DFT results

When the surface reaction NH3(ads) → NH2(ads) + H(ads) on Ru(10-15) precovered with 1.8 ethylcyclopentadienyl groups per nm² (1.69 nm² cell) is calculated with harmonic transition-state theory on optB88-vdW//rev-vdW-DF2 (remark: the same calculation in rev-vdW-DF2 missed its lab check on clean surfaces' barriers), the log10 of the forward rate constant in s⁻¹ (200 °C) is 4.4, the log10 of the forward rate constant in s⁻¹ (300 °C) is 5.9, the log10 of the forward rate constant in s⁻¹ (400 °C) is 6.9 and the log10 of the backward rate constant in s⁻¹ (300 °C, per site at unit coverages) is -0.8. We ran harmonic transition-state theory on rev-vdW-DF2 on the reaction Rh(C2H4)(Cp)* → Rh(C2H4)* + (Cp)* on Rh(111) (remark: this method missed its lab check on barriers; an adsorbate's ring lies on the surface, and has nearly left its metal; DFT didn't follow the whole path) and found that its log10 of the forward rate constant in s⁻¹ (200 °C) is 11.9, its log10 of the forward rate constant in s⁻¹ (300 °C) is 12.1 and its log10 of the forward rate constant in s⁻¹ (400 °C) is 12.2. When the reaction Al(CH3CH(CH2)CH3)2(dmap)* → Al(CH3CH(CH2)CH3)2* + dmap* on Al/Cu-terminated θ-CuAl2(101) (dmap: 1-dimethylamino-2-propoxide) is calculated with harmonic transition-state theory on optB88-vdW//rev-vdW-DF2 (remark: the same calculation in rev-vdW-DF2 missed its lab check on barriers; the surface itself rearranges; DFT didn't follow the whole path), the log10 of the forward rate constant in s⁻¹ (200 °C) is 1.9, the log10 of the forward rate constant in s⁻¹ (300 °C) is 4.0, the log10 of the forward rate constant in s⁻¹ (400 °C) is 5.4, the log10 of the backward rate constant in s⁻¹ (300 °C, per site at unit coverages) is 3.6 and the log10 of the reaction probability per collision from the gas (300 °C) is 0.0. We ran harmonic transition-state theory on RPBE//rev-vdW-DF2 on the reaction Ni(CH2CHCH2)(Cp)* → Ni(Cp)* + CH2CHCH2* on Ni-terminated δ-Ni2Si(100) (axes b < a < c) precovered with 7.6 H per nm² (1.05 nm² cell) (remark: the layer rearranges into a higher form than its reference, and a lower one may exist; an adsorbate's ring lies on the surface, and has nearly left its metal; close to its periodic image, so may depend on the cell's size; a lower path may have been missed; only an estimate, as no saddle converged; may be too fast, as any rise to the separated fragments isn't counted; the reactant is unbound in this method, so this means little) and found that its log10 of the forward rate constant in s⁻¹ (200 °C) is 11.8, its log10 of the forward rate constant in s⁻¹ (300 °C) is 12.2 and its log10 of the forward rate constant in s⁻¹ (400 °C) is 12.5. We ran harmonic transition-state theory on rev-vdW-DF2 on the loss of one H atom from adsorbed Ir(CH2CHCH2)3 to the Ir(111) surface, leaving Ir(CH2CHCH2)2(CH2CCH2)* and H*, at a NH precoverage of 3.7 per nm² (1.61 nm² cell) (remark: this method missed its lab check on clean surfaces' barriers; the layer rearranges into a lower form than its reference; counts from the reactant's rearranged layer; the top may be too high, as its layer is in a higher form than the reactant's; the search may have missed a lower arrangement of the layer; the barrier may be too low, as DFT didn't follow the whole path; may be too fast, as any rise to the separated fragments isn't counted) and found that its log10 of the forward rate constant in s⁻¹ (200 °C) is 9.6, its log10 of the forward rate constant in s⁻¹ (300 °C) is 10.0 and its log10 of the forward rate constant in s⁻¹ (400 °C) is 10.4. When the MoSi₂(110) surface step SiFCH₃(a) → SiCH₃(a) + F(a) (tetragonal phase, Mo/Si-terminated) is calculated with harmonic transition-state theory on optB88-vdW//rev-vdW-DF2 (remark: the same calculation in rev-vdW-DF2 missed its lab check on barriers), the log10 of the forward rate constant in s⁻¹ (200 °C) is 6.8, the log10 of the forward rate constant in s⁻¹ (300 °C) is 7.8, the log10 of the forward rate constant in s⁻¹ (400 °C) is 8.4 and the log10 of the backward rate constant in s⁻¹ (300 °C, per site at unit coverages) is 8.3. We ran harmonic transition-state theory on r2SCAN+rVV10//rev-vdW-DF2 on the reaction CH3CH2I* → C2H5* + I* on Mo(110) precovered with 1.8 CH2CHCHCH2 per nm² (1.12 nm² cell) (remark: the same calculation in rev-vdW-DF2 missed its lab check on clean surfaces' barriers; the layer has a lower arrangement that the search missed; the saddle is mainly another motion than the bond's breaking; further bonds break past the saddle) and found that its log10 of the forward rate constant in s⁻¹ (200 °C) is 11.3, its log10 of the forward rate constant in s⁻¹ (300 °C) is 11.5, its log10 of the forward rate constant in s⁻¹ (400 °C) is 11.7 and its log10 of the backward rate constant in s⁻¹ (300 °C, per site at unit coverages) is -8.7. We ran harmonic transition-state theory on optB88-vdW//rev-vdW-DF2 on the reaction Si2H6* → 2 SiH3* on Si-terminated CoSi2(111) precovered with 3.4 acac per nm² (1.49 nm² cell, acac: acetylacetonate) (remark: the same calculation in rev-vdW-DF2 missed its lab check on clean surfaces' barriers; the layer has a lower arrangement that the search missed; the barrier may be too high, as the path starts above the reactants' lowest state; the surface itself rearranges; the layer rearranges into a higher form than its reference, and a lower one may exist; the barrier may be too low, as DFT didn't follow the whole path) and found that its log10 of the forward rate constant in s⁻¹ (200 °C) is -5.7, its log10 of the forward rate constant in s⁻¹ (300 °C) is -2.7, its log10 of the forward rate constant in s⁻¹ (400 °C) is -0.5 and its log10 of the reaction probability per collision from the gas (300 °C, if the layer doesn't block it) is -14.4. When the reaction Al(N(CH3)2)(Cp)* → Al(Cp)* + N(CH3)2* on Al/Cu-terminated η2-CuAl(001) (axes b < c < a) is calculated with harmonic transition-state theory on RPBE//rev-vdW-DF2 (remark: no saddle was found on the path), the log10 of the forward rate constant in s⁻¹ (200 °C) is 9.1, the log10 of the forward rate constant in s⁻¹ (300 °C) is 10.1, the log10 of the forward rate constant in s⁻¹ (400 °C) is 10.9 and the log10 of the backward rate constant in s⁻¹ (300 °C, per site at unit coverages) is 10.5. We ran harmonic transition-state theory on optB88-vdW//rev-vdW-DF2 on the Al(C2H5)Cl* → AlCl* + C2H5* step on Al-terminated D0₂₃ ZrAl3(110) (remark: the same calculation in rev-vdW-DF2 missed its lab check on barriers) and found that its log10 of the forward rate constant in s⁻¹ (200 °C) is 8.0, its log10 of the forward rate constant in s⁻¹ (300 °C) is 8.8, its log10 of the forward rate constant in s⁻¹ (400 °C) is 9.3 and its log10 of the backward rate constant in s⁻¹ (300 °C, per site at unit coverages) is 11.7. When the reaction Al(EtCp)I2* → AlI2* + (EtCp)* on Al-terminated Ni2Al3(10-11) is calculated with harmonic transition-state theory on optB88-vdW//rev-vdW-DF2 (remark: the same calculation in rev-vdW-DF2 missed its lab check on barriers; an adsorbate's ring lies on the surface, and has nearly left its metal), the log10 of the forward rate constant in s⁻¹ (200 °C) is 5.7, the log10 of the forward rate constant in s⁻¹ (300 °C) is 6.9 and the log10 of the forward rate constant in s⁻¹ (400 °C) is 7.7. When the reaction Hf(cyclo[CCHCHCHCH])Cl* → Hf(cyclo[CCHCHCHCH])* + Cl* on Hf/N-terminated HfN(100) is calculated with harmonic transition-state theory on optB88-vdW//rev-vdW-DF2 (remark: the same calculation in rev-vdW-DF2 missed its lab check on barriers), the log10 of the forward rate constant in s⁻¹ (200 °C) is 0.4, the log10 of the forward rate constant in s⁻¹ (300 °C) is 2.5, the log10 of the forward rate constant in s⁻¹ (400 °C) is 4.1 and the log10 of the backward rate constant in s⁻¹ (300 °C, per site at unit coverages) is 9.8. We ran harmonic transition-state theory on rev-vdW-DF2 on the reaction CoCp(CO)2* → Co(CO)2* + (Cp)* on Co/Si-terminated CoSi(100) precovered with 1.9 (Cp) per nm² (1.56 nm² cell) (remark: this method missed its lab check on clean surfaces' barriers; an adsorbed state may be short-lived; the barrier may be far too high, as the path may not begin at the reactant's lowest pose; may be too fast, as any rise to the separated fragments isn't counted) and found that its log10 of the forward rate constant in s⁻¹ (200 °C) is 6.9, its log10 of the forward rate constant in s⁻¹ (300 °C) is 8.2 and its log10 of the forward rate constant in s⁻¹ (400 °C) is 9.0. When the reaction NiCp(NO)* → Ni(NO)* + (Cp)* on Ni/Si-terminated NiSi(111) precovered with 2.6 H per nm² (1.16 nm² cell) is calculated with harmonic transition-state theory on RPBE//rev-vdW-DF2 (remark: DFT didn't follow the whole path; may be too fast, as any rise to the separated fragments isn't counted), the log10 of the forward rate constant in s⁻¹ (200 °C) is 3.2, the log10 of the forward rate constant in s⁻¹ (300 °C) is 4.9, the log10 of the forward rate constant in s⁻¹ (400 °C) is 6.1 and the log10 of the reaction probability per collision from the gas (300 °C, if the layer doesn't block it) is -8.9. We ran harmonic transition-state theory on optB88-vdW//rev-vdW-DF2 on SiF2CH3* ⟶ SiFCH3* + F* on the Si-terminated ZrSi2(021) surface (c < a < b) (remark: the same calculation in rev-vdW-DF2 missed its lab check on barriers) and found that its log10 of the forward rate constant in s⁻¹ (200 °C) is 1.0, its log10 of the forward rate constant in s⁻¹ (300 °C) is 3.0, its log10 of the forward rate constant in s⁻¹ (400 °C) is 4.4 and its log10 of the backward rate constant in s⁻¹ (300 °C, per site at unit coverages) is 4.2. When CH3CH(CH3)OH(ads) → CH3CH(CH3)O(ads) + H(ads) on the Pt(111) surface is calculated with harmonic transition-state theory on r2SCAN+rVV10//rev-vdW-DF2 (remark: the same calculation in rev-vdW-DF2 missed its lab check on barriers), the log10 of the forward rate constant in s⁻¹ (200 °C) is 5.3, the log10 of the forward rate constant in s⁻¹ (300 °C) is 6.5, the log10 of the forward rate constant in s⁻¹ (400 °C) is 7.3, the log10 of the backward rate constant in s⁻¹ (300 °C, per site at unit coverages) is 7.0 and the log10 of the reaction probability per collision from the gas (300 °C) is -2.0. We ran harmonic transition-state theory on RPBE//rev-vdW-DF2 on the reaction Mo((CH3)3CN)2(N(CH3)2)* → Mo((CH3)3CN)2* + N(CH3)2* on Si-terminated Mo5Si3(110) and found that its log10 of the forward rate constant in s⁻¹ (200 °C) is 13.0, its log10 of the forward rate constant in s⁻¹ (300 °C) is 13.1, its log10 of the forward rate constant in s⁻¹ (400 °C) is 13.1 and its log10 of the backward rate constant in s⁻¹ (300 °C, per site at unit coverages) is 3.6. When H loss from cyclic C(CHCH2)CCCHCH* to cyclic C(CHCH)CCCHCH* and adsorbed H on Al-terminated NiAl(100) is calculated with harmonic transition-state theory on rev-vdW-DF2 (remark: this method missed its lab check on barriers), the log10 of the forward rate constant in s⁻¹ (200 °C) is 6.9, the log10 of the forward rate constant in s⁻¹ (300 °C) is 8.1, the log10 of the forward rate constant in s⁻¹ (400 °C) is 8.9 and the log10 of the backward rate constant in s⁻¹ (300 °C, per site at unit coverages) is 5.0. When the reaction SiHBr* → SiH* + Br* on Si-terminated HfSi(210) (axes b < c < a) is calculated with harmonic transition-state theory on optB88-vdW//rev-vdW-DF2 (remark: the same calculation in rev-vdW-DF2 missed its lab check on barriers), the log10 of the forward rate constant in s⁻¹ (200 °C) is 12.7, the log10 of the forward rate constant in s⁻¹ (300 °C) is 12.7, the log10 of the forward rate constant in s⁻¹ (400 °C) is 12.7 and the log10 of the backward rate constant in s⁻¹ (300 °C, per site at unit coverages) is 10.8. When dissociation of adsorbed AlI3 into AlI2* and I* on Al-terminated Al3Ta(110) bearing 3.6 N(CH3)2 per nm² (1.4 nm² cell) is calculated with harmonic transition-state theory on RPBE//rev-vdW-DF2 (remark: the layer rearranges into a higher form than its reference, and a lower one may exist; it may split as it lands; no saddle, and the path may rise further; may be too fast, as any rise to the separated fragments isn't counted; the reactant is unbound in this method, so this means little), the log10 of the forward rate constant in s⁻¹ (200 °C) is 2.3, the log10 of the forward rate constant in s⁻¹ (300 °C) is 4.0 and the log10 of the forward rate constant in s⁻¹ (400 °C) is 5.3. We ran harmonic transition-state theory on optB88-vdW//rev-vdW-DF2 on the reaction Ti(N(CH3)2)2Cl2* → Ti(CH3NCH2)(N(CH3)2)Cl2* + H* on Si-terminated C54-TiSi2(111) precovered with 5.1 I per nm² (1.36 nm² cell) (remark: the same calculation in rev-vdW-DF2 missed its lab check on clean surfaces' barriers; may be too fast, as any rise to the separated fragments isn't counted) and found that its log10 of the forward rate constant in s⁻¹ (200 °C) is 0.1, its log10 of the forward rate constant in s⁻¹ (300 °C) is 2.1, its log10 of the forward rate constant in s⁻¹ (400 °C) is 3.6 and its log10 of the reaction probability per collision from the gas (300 °C, if the layer doesn't block it) is -8.6.